First-principles data

According to r²SCAN, AuIr5S8 (space group F-43m) has a net spin moment of 0.14 μB per atom.
According to r2SCAN+rVV10, C4H5GdN2O7S (space group P21/c) has a net spin moment of 0.35 μB per atom.
At the r²SCAN level, LaZr2Zn9 (space group R-3m) shows a net spin moment of 0.19 μB per atom.
According to r²SCAN, KCeP2S6 (space group P21/c) has a net spin moment of 0.10 μB per atom.
According to r²SCAN, Sc6Co5Ir (space group Cmmm) has a net spin moment of 0.00 μB per atom.
At the r²SCAN level, Y3Co2 (space group Cmmm) shows a net spin moment of 0.00 μB per atom.
At the r²SCAN level, Sc4ZrRh (space group C2/m) shows a net spin moment of 0.03 μB per atom.
At the r2SCAN+rVV10 level, RbCeGaSe4 (space group P21/m) shows a net spin moment of 0.00 μB per atom.
According to r2SCAN+U, Ag3MnBr2F6 (space group C2/m) has a net spin moment of 0.19 μB per atom.
According to r2SCAN+U, perovskite NaUO3 has a net spin moment of 0.00 μB per atom.
According to r2SCAN+rVV10, C12H16CoN2O6 (space group C2/c) has a net spin moment of 0.00 μB per atom.
According to r²SCAN, GdScZn4 (space group P6/mmm) has a net spin moment of 1.31 μB per atom.
At the r²SCAN level, Cs8Ag2HgO (space group P-1) shows a net spin moment of 0.00 μB per atom.
According to r²SCAN, V2Fe2Co (space group Cmcm) has a net spin moment of 0.88 μB per atom.
At the r²SCAN level, ScNi4Rh (space group F-43m) shows a net spin moment of 0.44 μB per atom.
At the r2SCAN+rVV10 level, GeMoTe6 (space group C2/m) shows a net spin moment of 0.13 μB per atom.